Crystal & Symmetry & System & Method & Result \\
\hline
Ba7Co4Ge9 & Fmm2 & - & PBE & unit cell dimension a 10.29 Å; unit-cell parameter b 24.59 Å; c-axis lattice parameter 8.712 Å \\
GeSi$_2$N$_4$ & Pm & under biaxial strain of -1.5% in the (010) plane & PBE & unit cell dimension a 7.668 Å; unit-cell parameter b 3.004 Å; c-axis lattice parameter 7.698 Å; crystallographic density D$_x$ 3.984 g/cm3; average nearest-neighbor distance ⟨d$_{NN}$⟩ 1.743 Å; shortest bond length from Ge to its first coordination sphere 1.812 Å \\